Computed values

When In4PAsSb2 [Pmm2] is calculated with mTASK, the mean electron effective mass is 0.03 m_e.